DFT results

crystal & symmetry & method & mixing energy relative to SiGeC$_2$ and SnGeC$_2$ in the P$\bar{4}$m2 structure [meV per atom] \\
\hline
Sn$_3$SiGe$_4$C$_8$ & #42 & HSE & 7.547 \\